Calculated properties

Within HISS, the Ge_Si–V_O center in alpha-quartz silica (net spin 0 μB at charge +2 and 1 μB at charge +1) (remark: one charge is never the lowest (negative U); an unsure charge correction; such values missed their lab check) is found to have a vertical photoluminescence energy for electron capture at charge +2 of 2.61 eV, a vertical photoionisation energy for electron release from charge state +1 of 8.30 eV, a vertical emission energy for recombination of a valence band hole with the defect in charge state +1 of 0.67 eV and a vertical absorption energy for exciting a valence band electron to the defect at charge +2 of 6.36 eV.